a-HfO2 slab with 6.7 surface OH per nm², reaction O-[C3H9Si]* + Hf(OtBu)4 → O-Hf(OtBu)3* + [C3H9Si]OtBu (Hf(OtBu)4 = tetrakis(tert-butoxo)hafnium) at a full inhibitor layer of (dimethylamino)trimethylsilane (bound by SiMe3(NMe2) + H* → SiC3H9* + C2H7N; 2.5 per nm²), less one molecule per cell,, in-plane cell area 1.19 nm²; HSE06-D3(BJ)//r²SCAN+rVV10 (remark: not checked against measurements; one patch of a glass that a learned potential made); reaction energy to the adsorbed products, relative to the separated reactants: -0.82 eV
hydroxylated α-Al2O3(0001) surface (15.3 bridging OH nm⁻²), reaction O-H* + Ta(NMe2)5 → O-Ta(NMe2)4* + HNMe2 (first ligand exchange), in-plane supercell area 1.37 nm²; r²SCAN+rVV10 (remark: not checked against measurements; other bonds change too); E(separated products) − E(separated reactants): -0.18 eV
amorphous Si3N4 surface with 4.3 NH2 nm⁻² and 4.3 NH nm⁻², reaction [C2H3O2]* + Ru(PhEt)(Et-chd) → [C2H3O2]Ru(PhEt)* + Et-chd (Ru(PhEt)(Et-chd) = (1-ethyl-1,4-cyclohexadiene)(ethylbenzene)ruthenium) at a full inhibitor layer of acetic acid (bound by AcOH + NH2* → C2H3O2* + NH3; 4.3 per nm²), in-plane cell area 1.16 nm²; optB88-vdW//r²SCAN+rVV10 (remark: not checked against measurements; its edge-sharing tetrahedra may be unusually reactive; one patch of a glass that a learned potential made; the slab has a lower form); E(separated products) − E(separated reactants): 1.70 eV
W (110), bare, reaction Hf(OtBu)4 → C16H35HfO4* + H* (by C-H scission; Hf(OtBu)4 = tetrakis(tert-butoxo)hafnium), in-plane cell area 1.48 nm²; RPBE//r²SCAN+rVV10 (remark: not checked against measurements); reaction energy to the adsorbed products, relative to the separated reactants: 1.35 eV
clean TiN(100) surface, reaction MoF6 → MoF5* + F*, in-plane cell area 1.16 nm²; rev-vdW-DF2//r²SCAN+rVV10 (remark: not checked against measurements; the path was followed in a higher electronic state); reaction energy to the adsorbed products, relative to the separated reactants: -5.76 eV
AlH2F* → AlHF* + H* on Mo(110); rev-vdW-DF2 (remark: this method puts whole depositions too far uphill); reaction energy relative to isolated adsorbed species, without coadsorbate interactions: -0.12 eV
reaction Ir(acac)3* + O* → Ir(acac)2* + CH3C(O)2CHC(CH3)O* on Ir(211), acac: acetylacetonate; rev-vdW-DF2 (remark: this method puts whole depositions too far uphill); reaction energy relative to isolated adsorbed species, without coadsorbate interactions: -2.20 eV
elementary step RuF* → Ru* + F* on Ru(0001) in the presence of 3.9 preadsorbed C* per nm², slab cell with a surface area of 1.02 nm²; r²SCAN+rVV10//rev-vdW-DF2 (remark: this method puts whole depositions too far uphill; the search may have missed a lower arrangement of the layer); reaction energy relative to isolated adsorbed species, without coadsorbate interactions: 0.94 eV
amorphous SiBCN with 8% H (modelled as Si28B24N54C8H10), reaction Si-N + H2O → Si-OH + H-N of one molecule with one Si-N bond, at one 1.72 Å bond picked as typical, with the attacked Si bonded to 3 N and 1 C, and the leaving N to 1 B and 2 Si at angles of 108° and 117° to the bond; r²SCAN+rVV10 (remark: this method missed its lab check on reaction energies; the glass is a bond-switching model; other bonds change too; this glass's gap and easiest reactions may be those of defects; the attacked bond doesn't fully break); reaction energy ΔE referenced to the isolated molecule and the bare glass, negative if favorable: 0.62 eV
reaction Co(Cp)* → Co* + (Cp)* on Co/Si-terminated CoSi2(110); rev-vdW-DF2 (remark: this method puts whole depositions too far uphill); reaction energy relative to isolated adsorbed species, without coadsorbate interactions: -0.43 eV
H-covered Si0.5Ge0.5(001)-2×1, reaction H* + H* → H2(g) (recombinative desorption) at the two atoms of one dimer (Si-H and Si-H), 2.46 nm² cell; RPBE//r²SCAN+rVV10 (remark: not checked against measurements; one random arrangement of the alloy); reaction energy to the separated products: 1.75 eV; reaction energy with products still adsorbed: 1.76 eV; ΔE_des of the gaseous product: -0.01 eV
Ti(C2H5)I3* decomposition to TiI3* + C2H5* on an Al-terminated γ-TiAl(110) slab; r²SCAN+rVV10//rev-vdW-DF2 (remark: this method puts whole depositions too far uphill; the slab's lower magnetic state isn't used); reaction energy relative to isolated adsorbed species, without coadsorbate interactions: 0.21 eV
splitting of CH2C(O)CHC(CH)O* into co-products CH2C(O)CHCO* and CH* on the (111) face of rhodium; r²SCAN+rVV10//rev-vdW-DF2 (remark: not checked against measurements; the slab's lower magnetic state isn't used); reaction energy relative to isolated adsorbed species, without coadsorbate interactions: -0.86 eV
CNH(ads) → NH(ads) + C(ads) on mixed-terminated (Al/Ni) NiAl(110); rev-vdW-DF2 (remark: not checked against measurements); reaction energy relative to isolated adsorbed species, without coadsorbate interactions: -0.33 eV
N(CH3)3* → CH3N(CH2)CH3* + H* on Cu(111); RPBE//rev-vdW-DF2 (remark: not checked against measurements); reaction energy relative to isolated adsorbed species, without coadsorbate interactions: 0.70 eV
amorphous SiO2 with 1.4 free OH groups per square nanometre, ligand transfer O* + Htfac → O-H* + tfac* (tfac = trifluoroacetylacetonate), which hands tfac to a top Si atom (originally bonded to 4 O), 1.45 nm² slab cell; HSE06-D3(BJ)//r²SCAN+rVV10 (remark: not checked against measurements; one patch of a glass that a learned potential made; other bonds change too; the site is in a strained three-membered ring; the surface is metastable, as it has a lower form); reaction energy relative to the separated reactants: -1.41 eV
reaction Mo((CH3)3CN)(N(CH3)2)* → Mo((CH3)3CN)* + N(CH3)2* on Si-terminated tetragonal MoSi2(112); RPBE//rev-vdW-DF2 (remark: this method puts whole depositions too far uphill); reaction energy relative to isolated adsorbed species, without coadsorbate interactions: -0.23 eV
dissociation of adsorbed CH3CH(CH3)N into adsorbed CH3C(CH3)N and H on the Ni/Si-terminated NiSi(111) surface; r²SCAN+rVV10//rev-vdW-DF2 (remark: not checked against measurements); reaction energy relative to isolated adsorbed species, without coadsorbate interactions: -0.19 eV
*Al(C2H5)I → *Al(C2H5) + *I on Al3Ti(110) (Al-terminated); RPBE//rev-vdW-DF2 (remark: this method puts whole depositions too far uphill); reaction energy relative to isolated adsorbed species, without coadsorbate interactions: 0.05 eV
CH3N(CH)CH2CH(CH3)O* → CH3N(C)CH2CH(CH3)O* + H* on Ni(111); RPBE//rev-vdW-DF2 (remark: not checked against measurements); reaction energy relative to isolated adsorbed species, without coadsorbate interactions: -0.72 eV
the reaction CH3N(CH)CH* → CH3NCH* + CH* on Al/Ir-terminated IrAl(110); rev-vdW-DF2 (remark: not checked against measurements); reaction energy relative to isolated adsorbed species, without coadsorbate interactions: 0.40 eV
dissociation of adsorbed AlH3F into adsorbed AlH2F and H on the Al/Rh-terminated RhAl(110) surface; optB88-vdW//rev-vdW-DF2 (remark: this method puts whole depositions too far uphill); reaction energy relative to isolated adsorbed species, without coadsorbate interactions: -0.17 eV
dissociation of adsorbed SiHI3 into adsorbed SiI3 and H on the Co/Si-terminated CoSi(100) surface; RPBE//rev-vdW-DF2 (remark: not checked against measurements; an adsorbate has partly split); reaction energy relative to isolated adsorbed species, without coadsorbate interactions: -0.24 eV
surface reaction COOH(ads) → CO2(ads) + H(ads) on C49-TiSi2(021) with Si termination (lattice parameters a < c < b); optB88-vdW//rev-vdW-DF2 (remark: not checked against measurements); reaction energy relative to isolated adsorbed species, without coadsorbate interactions: -0.19 eV